Within DFT (r2SCAN), an O atom (bonded to 1 Ga and 2 Zn; 3.83 Å from the defect) at interstitial H (charge -1; as H on metal; nearest metals Ga at 1.6 Å, Ga at 3.3 Å, Zn at 3.5 Å, Zn at 3.5 Å and Ga at 3.6 Å) in low-density amorphous structure of InGaZnO$_4$ at 4.75 grams per cubic centimetre (remark: not checked against measurements; a learned potential made the glass; usually not the lowest form at this charge; includes a lasting rearrangement of the glass; without the cell's charged background, about 0.2 eV higher per unit of positive charge; with the core hole its sign may differ) is found to have an O 1s binding energy shift without final-state effects, relative to the O average in the defect-free film of 0.27 eV and an O 1s binding energy shift without final-state effects, relative to the same atom in the absence of the defect of 0.00 eV.